With r²SCAN, we obtain for triclinic BaBr$_3$ (space group P$\bar{1}$, No. 2) a wavenumber of the lowest-lying optical phonon at the Brillouin zone centre (negative if imaginary) of 40.17 1/cm, a ⟨ε$_∞$⟩ of 3.561 and a static refractive index n(0) averaged over directions of 1.887.

With mTASK, we obtain for tetragonal Cu$_2$HgPbTe$_4$ (space group I$\bar{4}$2m, No. 121) a DOS within ~0.2 eV of E$_F$ of 0.203 states/eV per atom.